Simulation summary

| Compound | Space group | Case | Functional | Remark | Result |
|---|---|---|---|---|---|
| α-silver gallium oxide | - | Hf_Ga defect, sublattice concentration 1/7 | LDA | doubtful: it includes the strain energy of another functional's geometry | substitutional energy -2.96 eV |
| UAu2Al2 | Cmme, orthorhombic | - | PBEsol+D4 | not the ground state | mean density of states in a window of roughly ±0.4 eV centred on E_F 1.668 states/eV per atom; near-E_F spin polarization 67.43 %; largest single-site spin moment (m_max) 2.191 μ_B |
| ScCoFeGe2 | I-4m2, tetragonal | - | GGA-PBEsol | without LO-TO splitting | top zone-centre optical mode 347 cm-1 |
| Mo5Ag | P2/m, monoclinic | (100) surface, t_film = 8.0 Å | r2SCAN+SOC | doubtful: it includes the strain energy of another functional's geometry | specific surface energy 2.88 J/m² |